At the HSE06 hybrid DFT level, a (110)-oriented surface of Na2NbO6As (space group C2/c, No. 15) (2 O termination above Na, from the bulk band edges) shows an ionization energy of 8.29 eV.